{"formula": "TaN", "sg": "P-6m2, No. 187", "case": "free-standing 1.23 nm diameter [10-10] nanowire, 56 atoms per repeat, as Ta28N28", "xc": "r²SCAN", "remark": "magnetic here, unlike the bulk, perhaps spuriously; another spin state competes", "DOS at E_F [states/(eV atom)]": 0.174}
{"formula": "CH2C(C)CH* dissociation to CH2C(C)C* + H* at the (0001) surface of ruthenium", "xc": "RPBE//rev-vdW-DF2", "energy barrier for the surface reaction from the adsorbed initial state [eV]": 0.88}
{"formula": "H transfer from adsorbed cyclo[CH(SiH2)CHCHCHCH] to the Si-terminated IrSi(011) surface (indexed with b < a < c) to form adsorbed cyclo[CH(SiH)CHCHCHCH]", "xc": "RPBE//rev-vdW-DF2", "energy barrier for the surface reaction from the adsorbed initial state [eV]": 0.11}
{"formula": "aqueous cleavage of the Ga-O bond of [Ga(OH)3-OSi(OH)3]⁻ (a cluster model of a silicate of Ga) by water", "case": "3 further explicit waters, in pure water, hydrolysis", "xc": "ωB97M-V/SMD//B3LYP-D4", "remark": "this method missed its lab check; the change with temperature is unreliable; the metal has fewer neighbors than in many solids, so may react far more easily than its film; the metal may hold too few waters; ωB97M-V's barriers on metals are below measured ones; forms with a further bridge, which can be much lower, were left out", "Gibbs energy of activation at 80 °C taken as the largest increase from the reactants or any preceding minimum [kJ/mol]": 81.4, "log10 k (Eyring, per bond, k in s⁻¹, 80 °C, pure water)": 0.8, "Gibbs energy of activation at 160 °C taken as the largest increase from the reactants or any preceding minimum [kJ/mol]": 97.7, "log10 k (Eyring, per bond, k in s⁻¹, 160 °C, pure water)": 1.2}
{"formula": "amorphous oxide with a metal composition of In:Ga:Zn = 10:1:1", "case": "In atom (with a share of the trapped electrons; neighbours O at 2.16, 2.24, 2.26 and 2.28 Å; nearest metal In at 2.76 Å; 5.26 Å from the defect) at interstitial H (charge -1; as a hydroxyl; nearest metals Zn at 2.5 Å, In at 2.6 Å, In at 2.6 Å, In at 3.0 Å and In at 3.3 Å)", "xc": "LAK on r2SCAN geometries", "remark": "such values missed their lab check, which had only other elements; a learned potential made the glass; it may ionize in a larger cell; metals trap two of the electrons, and in HSE06 such forms are almost never as stable as charge +1; the sign means little, as η is near 1", "¹¹⁵In NMR quadrupolar coupling parameter C_Q [MHz]": -317, "EFG asymmetry parameter η": 0.85}
{"formula": "reaction MoF6* + Al* → MoF5* + AlF* on the Mo(111) surface", "xc": "optB88-vdW//rev-vdW-DF2", "remark": "this method puts whole depositions too far uphill", "surface reaction energy ΔE, each adsorbate in its own cell [eV]": -2.39}
{"formula": "2×1 reconstruction of the clean Si(001) surface", "case": "reaction BH3(g) → BH2* + H* (dissociative adsorption; BH2 goes to the Ge atom and H to the Si atom) at the two atoms of one dimer (bare Si and bare Ge), 2.36 nm² cell", "xc": "rev-vdW-DF2//r2SCAN+rVV10", "remark": "not checked against measurements; other bonds change too", "ΔE_rxn from the separated reactants to the product [eV]": -1.72}
{"formula": "Si(100)-(2×1), with one OH and one H on each dimer, and every OH on the same side of the row", "case": "Hf atom (bonded to 4 F, and to 2 O of the surface) of intact adsorbed HfF4, coverage 0.85 per nm²", "xc": "r2SCAN+rVV10", "smallest bonded Hf–F distance [Å]": 1.90, "largest bonded Hf–F distance [Å]": 1.96, "minimum Hf–O bond distance to the substrate [Å]": 2.34, "longest adsorbate–surface Hf–O bond [Å]": 2.36, "height z (z = 0 at the top heavy atom of the adsorbate-free surface) [Å]": 1.1}
{"formula": "pristine Co(0001)", "case": "Cl atom (bonded to Mo, and to 2 Co of the surface; one of 2 alike) of intact adsorbed MoCl5, coverage 1.19 per nm²", "xc": "r2SCAN on r2SCAN+rVV10 geometries", "remark": "at best metastable, as a reacted form is lower", "ground-state Bader charge of Cl [e]": -0.55, "Q_Bader of Cl (final state, incl. core-hole charge) [e]": -0.04, "change in adsorbate Bader electron population from the ground state to the core-hole state (overestimates electron transfer)": 0.64, "initial-state ΔBE(Cl 2p3/2) range across like atoms (max − min) [eV]": 0.06}
{"formula": "TaPtTe5", "sg": "Cmcm, No. 63", "case": "r2SCAN structure, axes a < b < c", "xc": "HSE06", "remark": "without dispersion, so weakly bound layers or chains may lie too far apart", "G/A (ballistic) across (001) [×10¹⁵ S/m²]": 0.183, "G/A (ballistic) across (100) [×10¹⁵ S/m²]": 0.256, "G/A (ballistic) across (010) [×10¹⁵ S/m²]": 0.0294, "G/A (ballistic) across (110) [×10¹⁵ S/m²]": 0.249, "G/A (ballistic) across (101) [×10¹⁵ S/m²]": 0.253, "G/A (ballistic) across (011) [×10¹⁵ S/m²]": 0.125}
{"formula": "indium zinc oxide (amorphous, 1 In per 3 Zn)", "case": "In atom (bonded to 5 O; to 6 O without the defect; 3.61 Å from the defect) at an O vacancy holding one H (charge -1; as H on metal; the missing O was bonded to 1 In and 3 Zn; nearest metals Zn at 1.5 Å, Zn at 2.0 Å, Zn at 2.1 Å, In at 2.1 Å and In at 3.5 Å)", "xc": "LAK on r2SCAN geometries", "remark": "such values missed their lab check, which had only other elements; a learned potential made the glass; it may ionize in a larger cell; metals trap two of the electrons, and in HSE06 such forms are almost never as stable as charge +1", "¹¹⁵In NMR quadrupolar coupling parameter C_Q [MHz]": 284}
{"formula": "Ge", "sg": "Fd-3m, No. 227", "case": "Ti on Ge's site at the coherent twin boundary on (111), charge 0", "xc": "PBEsol on rescaled r2SCAN geometries (VASP)", "remark": "not checked against measurements", "ΔE_seg (site adjacent to the fault plane, nearest position, negative = segregation favored) [eV]": -0.131}
{"formula": "one excess Tl atom in hydrogenated a-SiN at 20 at.% H", "case": "charge +3, mean over cells' lowest sites", "xc": "r²SCAN", "remark": "the glass is a bond-switching model; the guest binds to a flaw of the glass in some cells", "Bader charge of Tl [e]": 0.72, "total spin magnetic moment [μ_B]": 0}
{"formula": "a free-standing (110) film of 6 cation layers cut from tetragonal (P42/nmc) Hf0.5Zr0.5O2", "case": "indexed on a 3.6 × 3.6 × 5.2 Å cell, Hf and Zr in alternate planes, with 1 × (O replaced by NH) on each face per 26 Å² cell", "xc": "one-shot HSE06 on r2SCAN+rVV10 orbitals and geometries", "remark": "this method missed its lab check; it may have no barrier to the lower form; sensitive to the arrangement of H; only metastable; the k-mesh can miss a band edge", "IP (bulk VBM, average of both sides) [eV]": 7.72}
{"formula": "amorphous HfO2 with 6.7 OH per nm²", "case": "surface O atom (bonded to H and 2 Hf, and to Hf of the adsorbate; donating an H bond to O; 2.6 Å below the adsorbate-free surface's top heavy atom) beside intact adsorbed Hf(OMe)4, coverage 0.84 per nm²", "xc": "r2SCAN ΔSCF on r2SCAN+rVV10 geometries", "remark": "its lab check passed, but had no case like this; one small patch, and a learned potential made the glass", "O 1s core-electron binding energy (CEBE) from the adsorbate-free substrate's vacuum level on a scale anchored to one measured line [eV]": 535.67, "E_B(O 1s) − E_B(substrate O 1s) [eV]": 1.33, "initial-state component of the O 1s binding energy shift with respect to the substrate line [eV]": 0.81, "O 1s core-level shift from the substrate line (final-state part only) [eV]": 0.52}
{"formula": "low-density amorphous structure of InGaZnO4 at 5.53 grams per cubic centimetre", "case": "O atom (bonded to 2 In and 2 Zn; 2.81 Å from the defect) at an O vacancy holding one H (charge -1; as H on metal; the missing O was bonded to 1 Ga and 2 Zn; nearest metals Ga at 1.8 Å, Zn at 2.1 Å, Zn at 2.6 Å, In at 2.9 Å and Ga at 3.1 Å)", "xc": "r²SCAN", "remark": "such values missed their lab check; a learned potential made the glass; the structure isn't a minimum in HSE06; it may ionize in a larger cell; metals trap two of the electrons, and in HSE06 such forms are almost never as stable as charge +1; includes a lasting rearrangement of the glass", "¹⁷O C_Q [MHz]": -1.95, "EFG asymmetry parameter η": 0.19}
{"formula": "adsorbed N2 on clean anatase-TiO2(101)", "case": "coverage 0.86 per nm², intact", "xc": "r2SCAN+rVV10", "shortest bond from adsorbate N to surface Ti [Å]": 2.51, "maximum adsorption-induced N–N bond length change [Å]": -0.001}
{"formula": "bare Cu(111) surface relative to amorphous HfO2 with 6.7 OH nm⁻²", "case": "initial uptake of HfCl4 after the inhibitor pyridine (100 Pa; a full layer wherever it stays), precursor at 10 Pa", "xc": "transition-state theory on r2SCAN+rVV10 (no better than guessing on published processes)", "remark": "this method missed its lab check on sticking probabilities; first steps on ideal surfaces, not a film's selectivity; one patch of a glass that a learned potential made; the limits are for a further step that takes 1 s or no time; this approach missed its lab check on selectivity; uptake on Cu(111) is rough; uptake on HfO2 may be too high", "lower estimate of log10 of the relative uptake rate, Cu(111) vs. HfO2, at T = 150 °C": -20.7, "lower estimate of log10 of the relative uptake rate, Cu(111) vs. HfO2, at T = 250 °C": -19.8, "lower estimate of log10 of the relative uptake rate, Cu(111) vs. HfO2, at T = 350 °C": -7.2, "orders of magnitude by which uptake on Cu(111) is faster than on HfO2 at 150 °C, upper limit": -10.7, "orders of magnitude by which uptake on Cu(111) is faster than on HfO2 at 250 °C, upper limit": -9.4, "orders of magnitude by which uptake on Cu(111) is faster than on HfO2 at 350 °C, upper limit": 0.0}
{"formula": "gas-phase reaction TiCl3(OMe) → TiHCl3 + HCHO", "xc": "ωB97M(2)//PBE0-D3(BJ)", "remark": "not checked against measurements", "enthalpy change of the reaction at 298 K [kJ/mol]": 280.3}
{"formula": "CH2NCH2 adsorbed at the Ni-terminated (100) face of δ-Ni2Si, with axes b < a < c", "xc": "RPBE//rev-vdW-DF2", "remark": "the same calculation in rev-vdW-DF2 missed its lab check", "formation energy E_f with respect to gaseous CH4, NH3 and H2 [eV]": 3.29}
{"formula": "bare W(110) surface", "case": "reaction HCOOH → O2CH* + H* (by O-H scission), 1.13 nm² cell", "xc": "RPBE//r2SCAN+rVV10", "remark": "not checked against measurements", "reaction energy from the separated reactants to the adsorbed products [eV]": -1.71}
{"formula": "the gas-phase dissociative ionization e⁻ + Ir(OH)2 → Ir(OH) + OH⁺ + 2 e⁻", "xc": "PBE0-D3(BJ)//ωB97X-D3(BJ)", "remark": "not checked against measurements; a ground state's spin is unsure", "thermodynamic threshold energy at 0 K [eV]": 16.89}
{"formula": "gaseous ZnEt(tBu)", "case": "name: (tert-butyl)(ethyl)zinc", "xc": "ωB97M-V without VV10//ωB97X-D3(BJ)", "permanent electric dipole moment [D]": 0.24}
{"formula": "reaction RuF* + H* → Ru* + HF* on Ru/Si-terminated CsCl-type RuSi(110)", "xc": "r2SCAN+rVV10//rev-vdW-DF2", "remark": "the same calculation in rev-vdW-DF2 missed its lab check; the saddle is only one stage's, and another may be higher; DFT didn't follow the whole path; the top lies below the separated reactants or products", "reaction barrier referenced to the separately adsorbed reactants [eV]": 0.94}